DFT results

According to harmonic transition-state theory on RPBE//rev-vdW-DF2, the H-elimination step cyclo[CH₂CH₂CH₂CH₂CH₂]* → cyclo[CH₂CH₂CH₂CH₂CH]* + H* on an Ru(101̄5) slab has a log10 of the backward rate constant in s⁻¹ (300 °C, per site at unit coverages) of 5.6 and a log10 of the reaction probability per collision from the gas (300 °C) of -8.9.
At the harmonic transition-state theory on optB88-vdW//rev-vdW-DF2 level, *SiHI₃ → *SiHI₂ + *I on NiSi₂(111) (Si-terminated) (remark: the same calculation in rev-vdW-DF2 missed its lab check on barriers; the saddle is mainly another motion than the bond's breaking) shows a log10 of the forward rate constant in s⁻¹ (200 °C) of 9.7, a log10 of the forward rate constant in s⁻¹ (300 °C) of 10.3, a log10 of the forward rate constant in s⁻¹ (400 °C) of 10.7, a log10 of the backward rate constant in s⁻¹ (300 °C, per site at unit coverages) of 0.1 and a log10 of the reaction probability per collision from the gas (300 °C) of -0.4.
According to HSE, an aluminum-site vacancy (V(Al)) in α-alumina (most stable geometry for each charge state) (remark: the supercell may bias an open shell's anisotropy; not checked against measurements) has a change in formation energy at a hydrostatic volume change of -1.5% (charge -1, Fermi level at the valence band top) of 108 meV, a change in formation energy at a hydrostatic volume change of +1.5% (charge -1, Fermi level at the valence band top) of -122 meV, a change in formation energy at -2% biaxial strain in the (001) plane (charge -1, Fermi level at the valence band top) of -2 meV, a change in formation energy at +2% biaxial strain in the (001) plane (charge -1, Fermi level at the valence band top) of -381 meV, a change in formation energy at -1% strain under uniaxial stress along [100] in the most favourable orientation (charge -1, Fermi level at the valence band top) of -7 meV and a change in formation energy at +1% strain under uniaxial stress along [100] in the most favourable orientation (charge -1, Fermi level at the valence band top) of -77 meV.
At the LAK on r2SCAN geometries level, an O atom (bonded to 2 In, 1 Ga and 1 Zn; 2.99 Å from the defect) at an O vacancy (charge 0; the missing O was bonded to 3 In and 1 Zn; nearest metals Zn at 1.6 Å, In at 2.0 Å, In at 2.3 Å, In at 2.5 Å and Zn at 3.0 Å) in amorphous InGaZnO4 (remark: such values missed their lab check; a learned potential made the glass) shows a quadrupole coupling C_Q of ¹⁷O of 1.84 MHz.
According to HSE06 on r2SCAN geometries, an O atom (neighbours Zn at 1.90 Å (which has 4 O), Zn at 2.01 Å (4 O), Zn at 2.06 Å (5 O), In at 2.14 Å (5 O); 5.07 Å from the defect) at interstitial H (charge 0; as H on metal; nearest metals Zn at 1.7 Å, Zn at 1.7 Å, Zn at 2.8 Å, Zn at 3.0 Å and Zn at 3.1 Å) in a-In–Ga–Zn–O with cation ratio In:Ga:Zn = 1:3:6 (remark: a learned potential made the glass; the structure isn't a minimum in HSE06; this form is never the stable one in HSE06) has an isotropic ¹⁷O hyperfine coupling of -8.5 MHz, a principal ¹⁷O hyperfine value (smallest in size) of 6.9 MHz, a principal ¹⁷O hyperfine value (middle in size) of 7.1 MHz and a principal ¹⁷O hyperfine value (largest in size) of -39.6 MHz.
At the r2SCAN+rVV10 level, the reaction O-H* + SiMe3(NHSiMe3) → O-SiMe3* + SiMe3(NH2) (SiMe3(NHSiMe3) = hexamethyldisilazane) on amorphous HfO₂ with 6.7 OH per 100 Å² of surface (slab cell with a surface area of 1.19 nm²) (remark: one patch of a glass that a learned potential made) shows a H-N distance at the transition state (a bond that the reaction forms) of 1.03 Å, a Si-O distance at the transition state (a bond that the reaction forms) of 2.33 Å, a O-H distance at the transition state (a bond that the reaction breaks) of 1.95 Å, a Si-N distance at the transition state (a bond that the reaction breaks) of 1.92 Å, a lower bound on the transition state's imaginary frequency of 111 cm-1 and a zero-point correction to the transition-state energy (relative to the separated reactants) of 0.13 eV.
At the RPBE//r2SCAN+rVV10 level, the etch step (*N)2(*NH)SiCl + HCl(g) → (*N)2SiCl2···*NH2 (HCl adding across the Si-N back bond (to *NH)) on β-Si3N4(0001) with 6.0 Cl and 6.0 NH per nm² (1.50 nm² cell) (remark: r2SCAN+rVV10 missed its lab check on barriers) shows an activation barrier (from the adsorbed state) of 2.44 eV, a transition-state energy (relative to the separated reactants) of 2.48 eV, a reverse barrier of 0.03 eV and an overall barrier (largest rise from any state to a later one) of 2.48 eV.
According to r2SCAN+rVV10, a surface Rh atom (bonded to 9 Rh, and to C of the adsorbate; 0.1 Å above the adsorbate-free surface's top heavy atom; one of 4 alike) beside the adsorbed product of the step CoCp(CO)2 → Co(C5H5)(CO)* + CO* on pristine rhodium (111) substrate (coverage 1.01 × 10¹⁴ cm⁻²) (remark: the product may have lower forms) has a shortest bond length Rh-Rh of 2.64 Å, a longest bond length Rh-Rh of 2.73 Å and a bond length Rh-C (to the adsorbate) of 2.05 Å.
At the r2SCAN+rVV10 level, the etch step CCl4(g) → CCl2 (on 2 Cu) + 2 Cl (each on 2 Cu), where the CCl2 is held only through its Cl, with no bond from its C to the surface (CCl4 breaking its C-Cl bond) on bare Cu(110) (1.08 nm² cell) (remark: not checked against measurements; no saddle was found) shows an activation barrier (from the start of the path) of 0.00 eV.
According to r2SCAN+rVV10 on rescaled rev-vdW-DF2 geometries, substitutional As at the Ni site 0.3 Å below the Ni/Si-terminated NiSi(111) surface (off-site relaxation of As, indices for a cell with b < a < c) (remark: the same calculation in rev-vdW-DF2 missed its lab check on pure metals) has a substitution energy (As taken from gaseous AsH3 minus 3/2 H2, Ni returned to ferromagnetic solid Ni) of -0.31 eV.
In the lab, Si (Fd-3m) shows a defect level above the valence band of 0.17 eV (single crystal, for Ni, donor, substitutional, DLTS) and a defect level above the valence band of 0.15 eV (for Ni, donor, substitutional, DLTS). At the DD-r2SCAN level, Ni on Si's site in diamond cubic Si in Fd-3m (net spin 1 μB at charge +1 and 0 μB at charge 0) (remark: the spin is unsure) shows a transition level above valence band (+1/0) of 0.17 eV and a transition level below conduction band (+1/0) of 0.98 eV.
At the PBEsol + Boltzmann transport with electron-phonon scattering level, Ti2Cu in I4/mmm (remark: the same calculation in r2SCAN missed its lab check) shows a phonon-limited resistivity at 295 K (along a) of 25.7 μΩ cm, a phonon-limited resistivity at 295 K (along c) of 23.7 μΩ cm, a phonon-limited resistivity at 295 K (from the conductivity's mean over directions) of 25.0 μΩ cm and an electron mean free path at 295 K, as ρλ over the phonon-limited resistivity of 6.05 nm.
At the transition-state theory with Eckart tunneling on ωB97M-V//ωB97X-D3(BJ) level, the gas-phase oxidative addition of H₂ to MoCl₄ to form MoH₂Cl₄ (remark: this method missed its lab check on rates; part of the path wasn't followed, so the barrier may be higher; needs a change of spin, so may be far slower; may be far slower at low pressure) shows a log10 of the reaction probability per collision (100 °C, singlet path, high-pressure limit) of -33.8, a log10 of the reaction probability per collision (200 °C, singlet path, high-pressure limit) of -27.4, a log10 of the reaction probability per collision (300 °C, singlet path, high-pressure limit) of -23.2 and a log10 of the reaction probability per collision (400 °C, singlet path, high-pressure limit) of -20.2.
At the r²SCAN level, interstitial oxygen (Oᵢ) in iridium monosilicide (IrSi) in Pnma (another low-energy site, O with 2 Si and 1 Ir neighbors, 1.39 Å from the nearest ideal Si lattice position) shows a Bader charge of O of -1.56 e and a Bader volume of O of 9.8 Å³.
According to B2GP-PLYP-D3(BJ)//ωB97X-D3(BJ), gaseous In(CF3)3 (name: tris(trifluoromethyl)indium) (remark: not checked against measurements) has a vertical ionization energy of 11.13 eV, an adiabatic ionization energy of 9.69 eV, a vertical electron affinity of 1.42 eV, an adiabatic electron affinity of 2.43 eV and an anion vertical detachment energy of 3.50 eV.
At the GGA-PBEsol level, a fully strained (unrelaxed in-plane) epitaxial Co layer on Pt(111) (remark: the same calculation in r2SCAN+rVV10 missed its lab check on wetting) shows an energy per atom to add monolayer 1 from the unstrained bulk metal (negative if it wets) of 0.47 eV, an energy per atom to add monolayer 2 from the unstrained bulk metal of 0.12 eV, an energy per atom to add monolayer 3 from the unstrained bulk metal of 0.37 eV, a change in surface energy from the first monolayer, against the bulk metal of 1.13 J/m², a binding energy per atom of the first monolayer against free atoms (positive if bound) of 5.35 eV and an energy per atom to bury the first monolayer under the substrate's top layer of -0.72 eV.